Simulation summary

We ran r²SCAN on a neutral vacancy on the Pd sublattice (VPd) (site 1 of 4) in Bi2Pd5 in P-1 (28-atom cell, Bi-rich) and found that its defect formation energy is 0.27 eV. When O substituting for F (3-fold site) in Na2ThF6 in P321 (1 in 18) is calculated with r²SCAN, the substitution energy is 4.06 eV. We ran optPBE-vdW on the (110) surface of Cs5HF4 in I4/m (20.1 Å film) and found that its calculated band gap is 1.78 eV. When Co7V in P-6m2 is calculated with GGA-PBEsol (remark: doubtful), the density of states within about 0.4 eV of the Fermi level is 1.103 states/eV per atom, the spin polarisation near the Fermi level is -23.81 % and the largest spin moment on one atom is 1.490 μB. We ran PET-MAD-S 1.6 (machine-learned potential) on a neutral P vacancy (next to 3 As, 3 Nb and 2 Ta) in Ta2Nb2As5P3 in Cm (36-atom cell, from the pure elements) and found that its defect formation energy is 2.55 eV. We ran r²SCAN on BiBaLi in P6_3/mmc and found that its mean electron mass is 0.35 m_e. We ran HSE on a neutral vacancy on the Hf sublattice (VHf) (site 1 of 3) in Hf6C5 in R-3m (33-atom cell, C-rich) (remark: doubtful: it includes the strain energy of another functional's geometry) and found that its defect formation energy is 1.44 eV. We ran HSE on cinnabar-type HgSe and found that its calculated widest gap near the Fermi level is 1.478 eV and its calculated gap between filled and empty levels is 1.478 eV. Experimentally, HgSe (F-43m) has a band gap of 0.0 eV (zero-gap material). We ran GGA-PBEsol on Ag3PtPd4 in Pm and found that its volume is 15.3 Å³/atom. We ran r²SCAN on the (010) surface of GaPt3Fe in C2/c (14.5 Å film) and found that its mean distance to the nearest neighbour is 2.598 Å, its distance between the film's outermost nuclei is 13.01 Å and its shortest distance between two atoms is 2.544 Å. When W substituting for Ta in LiCu2TaSe4 in P-42m (1 in 4) is calculated with MS1 (remark: doubtful: it includes the strain energy of another functional's geometry), the substitution energy is 2.52 eV. We ran r2SCAN+rVV10 on Sn2BeMgP4 in I-4 (remark: doubtful: it includes the strain energy of another functional's geometry) and found that its energy of formation is -0.32 eV/atom. When a neutral P vacancy in Sc4PS4 in I4/m (36-atom cell) is calculated with r²SCAN, the density of states within about 0.4 eV of the Fermi level is 0.415 states/eV per atom. When the (11-20) surface of NiCoV2Si2 in R-3m (3.8 Å film) is calculated with r²SCAN (remark: doubtful), the work function is 4.45 eV. We ran LDA on V2Nb3Ta2N7 in P3m1 (remark: doubtful: it includes the strain energy of another functional's geometry) and found that its energy of formation is -1.52 eV/atom. When the (11-20) surface of CoIr3 in R-3m (6.7 Å film) is calculated with HSE (remark: doubtful), the work function is 4.53 eV. When Mg2RbCsP2 in P4mm is calculated with r²SCAN, the mean electron mass is 0.44 m_e. When Ta incorporated on the Nb sublattice (TaNb) (site 2 of 2) in Nb3Ti5CN7 in Cm (1 in 6) is calculated with HSE, the density of states within about 0.4 eV of the Fermi level is 0.299 states/eV per atom. When the (100) surface of Cs3ReO4 in I-42m (6.7 Å film) is calculated with GGA-PBEsol, the surface energy is 0.23 J/m2. We ran HSE on As substituting for N in ZnGaNO in Pca21 (1 in 8) and found that its substitution energy is 2.25 eV. We ran EAM (force field) on Al2CuCo3 in P3m1 (remark: doubtful: it relaxed to a cell whose proportions differ from the given one's by over 8%) and found that its volume is 12.9 Å³/atom. When GaTiZr2C in Cmcm is calculated with r²SCAN, the volume is 16.7 Å³/atom. We ran r²SCAN on Te incorporated on the As sublattice (TeAs) (site 4 of 4) in AlB3As4 in R3m (1 in 16) and found that its substitution energy is 2.08 eV. We ran GGA-PBEsol on CuW4Ta5 in P4/mmm and found that its volume is 16.2 Å³/atom.